Computed values

We ran PBE0 on monoclinic Tl3ScF6 (P21/c) and found that its total magnetic moment per atom is 0.00 μ_B/atom.

When CsNaSn2Se5 (Cc) is calculated with DFT-PBEsol, the total magnetic moment per atom is 0.00 μ_B/atom.